With r2SCAN meta-GGA, we obtain for YCoSn [P-62m] an electron occupation of the 4d subshell per yttrium atom of 2.2, an yttrium 4d band centre (filled states only, Fermi level at zero) of -2.12 eV, an electron occupation of the 3d subshell per cobalt atom of 7.9, a cobalt 3d band centre (filled states only, Fermi level at zero) of -1.75 eV, an electron occupation of the 5s subshell per tin atom of 1.3 and a tin 5s band centre (filled states only, Fermi level at zero) of -7.70 eV. Calculations on hexagonal ordered ScAs₀.₅P₀.₅ [P6₃/mmc, hexagonal] with r2SCAN meta-GGA yield an electron occupation of the 3d subshell per scandium atom of 1.7, an electron occupation of the 4s subshell per arsenic atom of 1.6, an arsenic 4s band centre (filled states only, Fermi level at zero) of -10.45 eV, an electron occupation of the 4p subshell per arsenic atom of 4.0, an arsenic 4p band centre (filled states only, Fermi level at zero) of -2.36 eV and an electron occupation of the 3p subshell per phosphorus atom of 4.1. Calculations on tetragonal ordered HfNiPdIn₀.₅Al₀.₅ [P-4m2, tetragonal] with r2SCAN meta-GGA yield an electron occupation of the 5d subshell per hafnium atom of 3.0, a hafnium 5d band centre (filled states only, Fermi level at zero) of -2.96 eV, an electron occupation of the 3d subshell per nickel atom of 8.9, a nickel 3d band centre (filled states only, Fermi level at zero) of -1.94 eV, an electron occupation of the 4d subshell per palladium atom of 9.2 and a palladium 4d band centre (filled states only, Fermi level at zero) of -4.09 eV. With r2SCAN meta-GGA, we obtain for monoclinic Sr₂ZnNbO₆ [C2/m, monoclinic] an electron occupation of the 3d subshell per zinc atom of 9.8, a zinc 3d band centre (filled states only, Fermi level at zero) of -4.93 eV, an electron occupation of the 4d subshell per niobium atom of 2.6, a niobium 4d band centre (filled states only, Fermi level at zero) of -3.52 eV, an electron occupation of the 2p subshell per oxygen atom of 5.1 and an oxygen 2p band centre (filled states only, Fermi level at zero) of -2.00 eV. Calculations on monoclinic MgN₂I₂ [C2/m, monoclinic] with r²SCAN+rVV10 yield an electron occupation of the 2p subshell per nitrogen atom of 3.0, a normalized first moment of the occupied N 2p projected density of states about the VBM of -5.29 eV, an electron occupation of the 5p subshell per iodine atom of 5.6 and a normalized first moment of the occupied I 5p projected density of states about the VBM of -1.41 eV. With r2SCAN meta-GGA, we obtain for Mn3CoP2 [Pmc21] an electron occupation of the 3d subshell per manganese atom of 5.8, a manganese 3d band centre (filled states only, Fermi level at zero) of -2.68 eV, an electron occupation of the 3d subshell per cobalt atom of 8.0, a cobalt 3d band centre (filled states only, Fermi level at zero) of -2.30 eV, an electron occupation of the 3p subshell per phosphorus atom of 3.9 and a phosphorus 3p band centre (filled states only, Fermi level at zero) of -5.44 eV. With r2SCAN meta-GGA, we obtain for hexagonal Ca₆FeN₅ [P6₃/mcm, hexagonal] an electron occupation of the 3d subshell per iron atom of 6.3, a normalized first moment of the occupied Fe 3d projected density of states about the VBM of -3.54 eV, an electron occupation of the 2p subshell per nitrogen atom of 4.7 and a normalized first moment of the occupied N 2p projected density of states about the VBM of -2.45 eV. Calculations on triclinic Li₂Mg₂Si₄O₁₁ [P-1, triclinic] with r2SCAN meta-GGA yield an electron occupation of the 3p subshell per silicon atom of 0.9, a normalized first moment of the occupied Si 3p projected density of states about the VBM of -4.26 eV, an electron occupation of the 2p subshell per oxygen atom of 5.2 and a normalized first moment of the occupied O 2p projected density of states about the VBM of -2.39 eV. With r2SCAN meta-GGA, we obtain for tetragonal Zn₉Ga₂Al [P4/mmm, tetragonal] an electron occupation of the 3p subshell per aluminum atom of 3.3 and an aluminum 3p band centre (filled states only, Fermi level at zero) of -4.21 eV. Calculations on monoclinic CsKAuF₆ [Cm, monoclinic] with r2SCAN meta-GGA yield an electron occupation of the 2p subshell per fluorine atom of 5.6 and a normalized first moment of the occupied F 2p projected density of states about the VBM of -3.16 eV. Calculations on trigonal Rb₂Sn₂Ge₂O₇ [P-3m1, trigonal] with r2SCAN meta-GGA yield an electron occupation of the 4p subshell per rubidium atom of 6.0, a normalized first moment of the occupied Rb 4p projected density of states about the VBM of -9.68 eV, an electron occupation of the 5s subshell per tin atom of 1.5, a normalized first moment of the occupied Sn 5s projected density of states about the VBM of -3.92 eV, an electron occupation of the 5p subshell per tin atom of 1.3 and a normalized first moment of the occupied Sn 5p projected density of states about the VBM of -2.66 eV. Calculations on cubic Am₂Ta₂O₇ [Fd-3m, cubic] with r2SCAN meta-GGA yield an electron occupation of the 2p subshell per oxygen atom of 4.8 and an oxygen 2p band centre (filled states only, Fermi level at zero) of -6.52 eV.